HSE06 hybrid DFT predicts that a C-on-Si substitution in beta-Si3N4 (remark: C_Si(-4) can rearrange into a lower defect; some electrons of C_Si(-4) may be the host's own; C_Si(-4) may not be converged) has a net magnetic moment of the defect with charge -4 of 0 μB.
r2SCAN with HSE06 band edges gives an Al-on-Zn substitution in ordered Mg0.5Zn0.5S (space group P-4m2, #115) a (1+/0) CTL above the VBM of 3.75 eV and a (1+/0) CTL below the CBM of 0.06 eV.